Calculated properties

## parallel bilayer of H-WTe2 on PtS2 in AbC BcB stacking, bottom-up stacking notation, uppercase anions, strained into a commensurate 1×1 cell
r2SCAN+rVV10 results
remark: not checked against measurements
energy relative to AbC AbA stacking: -16.98 meV per unit cell
spacing of the atomic planes bounding the van der Waals gap: 3.253 angstrom
electrostatic potential offset between vacuum plateaus (top minus bottom): 305.7 mV
interlayer shear mode of rigid layers: 15.8 1/cm
LB mode frequency (rigid-layer approximation): 26.8 1/cm
net number of electrons transferred per unit area from the lower layer to the upper layer: -9.25 ×10¹² cm⁻²

## a parallel bilayer of H-WTe2 on HfS2 in AbC CaC stacking, sites lettered from the bottom, anions in capitals, strained to a common lattice
optB86b-vdW results
remark: not checked against measurements; rough, as the gap is nearly or fully closed; sensitive to the choice of valence shells
energy relative to AbC AbA stacking: 80.54 meV per unit cell
spacing of the atomic planes bounding the van der Waals gap: 3.780 angstrom